Calculated properties

| Compound | Space group | Theory | Remark | Result |
|---|---|---|---|---|
| Ir3Zn7 | C2/m | r2SCAN | metallic, and in good metals electrons carry most of the heat | bulk over shear modulus 2.68; longitudinal sound speed 4.56 km/s; transverse sound speed 2.27 km/s; mean sound speed 2.55 km/s; Debye temperature 318 K; minimum lattice thermal conductivity 0.89 W/(m K) |
| ZrTi2Pd4Sb4 | I-42m | r2SCAN | - | mean Bader basin volume (Zr) 14.7 Å³; mean Bader basin volume (Ti) 11.5 Å³; mean Bader basin volume (Pd) 22.4 Å³; mean Bader basin volume (Sb) 28.0 Å³ |
| MnFeCo2 | P4/mmm | r2SCAN | - | mean Bader charge (Mn) 0.45 e; mean Bader charge (Fe) 0.27 e; mean Bader charge (Co) -0.36 e |
| Y4SnC2S | P-6m2 | HSE06 | - | calculated band gap with spin-orbit coupling 0.00 eV |
| Y3Fe2Ge4 | C2/m | r2SCAN | - | formation energy -0.66 eV/atom |
| Y3Mg3Pd2Pt | P-62m | r2SCAN | - | mean Bader basin volume (Y) 17.1 Å³; mean Bader basin volume (Mg) 7.6 Å³; mean Bader basin volume (Pd) 37.7 Å³; mean Bader basin volume (Pt) 44.4 Å³ |
| Hf4NbZn3 | P4/mmm | r2SCAN | - | electrons per atom (filled shells, Hf 5d) 3.4; band centre from the Fermi level (filled shells, Hf 5d) -1.74 eV; electrons per atom (filled shells, Nb 4d) 4.4; band centre from the Fermi level (filled shells, Nb 4d) -1.44 eV; electrons per atom (filled shells, Zn 3d) 9.9; band centre from the Fermi level (filled shells, Zn 3d) -7.27 eV |
| Fr2PdPo2 | Immm | r²SCAN shifted to the HSE06 gap+SOC | - | refractive index at long wavelengths 3.05; electronic permittivity 9.28; refractive index at 589 nm 2.40; birefringence at long wavelengths 1.238; birefringence at 589 nm 0.165; onset of direct absorption at 1 per μm 1.24 eV |
| KNa2AlP2 | Ibam | r²SCAN+rVV10 | - | formation energy -0.61 eV/atom |
| Ce4ON3 | Cmmm | r2SCAN | - | volume 16.3 Å³/atom |
| C12H8F12I2N2 | P-1 | r²SCAN+rVV10 shifted to the HSE06 gap | - | onset of direct absorption at 1 per μm 5.45 eV; calculated onset above band gap 0.08 eV; onset of direct absorption at 10 per μm 6.23 eV; direct absorption at 589 nm 0.00 per μm; efficiency of an ideal solar cell 0.5 μm thick by direct absorption 0.0 % |
| Cs2Sn3I8 | C2/m | r²SCAN+rVV10 | - | mean Bader basin volume (Cs) 40.4 Å³; mean Bader basin volume (Sn) 25.5 Å³; mean Bader basin volume (I) 53.6 Å³ |
| Yb6RuO12 | R-3 | r2SCAN | - | states at the Fermi level 0.47 per eV per atom |
| TiTa3Ge2C2 | P3m1 | r2SCAN | - | interband ε2 (3 eV) 14; interband ε2 (5 eV) 12 |
| Cs2ThTe3 | C2/m | r²SCAN+SOC | - | valence spin splitting 0.00 meV; valence spin splitting coefficient α 0.00 eV Å; conduction spin splitting 0.00 meV; conduction spin splitting coefficient α 0.00 eV Å |
| Ag3Au4Ge | I4/mmm | r2SCAN | - | field gradient Vzz (Ge) 2.80 ×10²¹ V/m²; field gradient's asymmetry (Ge) 0.00; quadrupole coupling size (Ge) 13.3 MHz; highest NQR line (Ge) 2.21 MHz |
| Ba2Pd6GaGe | C2/m | r2SCAN | - | formation energy -0.66 eV/atom |
| LiGaSnF6 | P312 | r2SCAN | - | energy above hull 23 meV/atom; cohesive energy 4.23 eV/atom; density 4.35 g/cm³; formation energy with spin-orbit coupling -2.782 eV/atom |
| Sc2MgPt | P4/mmm | r2SCAN | - | states at the Fermi level per eV per atom of its element (Sc 3d) 0.69; states at the Fermi level per eV per atom of its element (Pt 5d) 0.19 |
| InGaBr4 | P2/c | r²SCAN+rVV10 | - | gap slope with pressure -240 meV/GPa; calculated gap slope with log volume 2.93 eV; calculated least direct gap slope with log volume 2.76 eV; hydrostatic bulk modulus 12.2 GPa |
| Na2ZnSi2O6 | Fdd2 | r2SCAN | - | mean electron effective mass 0.48 m_e |
| La2Pd3ZnSn4 | P-4m2 | r2SCAN | - | states at Fermi level with spin-orbit coupling 0.38 per eV per atom |
| Ga23O27N5 | P1 | r²SCAN shifted to the HSE06 gap | - | refractive index at 589 nm (at 32° from b) 2.01; refractive index at 589 nm (at 57° from c) 2.02; refractive index at 589 nm (at 50° from a) 2.02 |
| Sc3Zr | Pmmn | r2SCAN | - | shear modulus 35.2 GPa; Young's modulus 89.3 GPa; Poisson ratio 0.27; density 3.87 g/cm³; hydrostatic bulk modulus 64.6 GPa; universal anisotropy index 0.01 |